## gas-phase oxidative addition Cu(hfac) + NH3 → CuH(hfac)(NH2), hfac: hexafluoroacetylacetonate
ωB97X-D3(BJ) results
Hirshfeld atomic charge on copper in reactant 1: 0.47 e
length of the reacting N–H bond in the second reactant: 1.01 angstrom
BO_Mayer(N–H) of the reacting bond in reactant 2: 1.00
q(N) (Hirshfeld, second reactant): -0.33 e

## the gas-phase oxidative addition Cu(acac) + HCl → CuH(acac)Cl, acac: acetylacetonate
ωB97X-D3(BJ) results
Hirshfeld atomic charge on copper in reactant 1: 0.41 e
length of the reacting Cl–H bond in the second reactant: 1.28 angstrom
BO_Mayer(Cl–H) of the reacting bond in reactant 2: 0.99
q(Cl) (Hirshfeld, second reactant): -0.13 e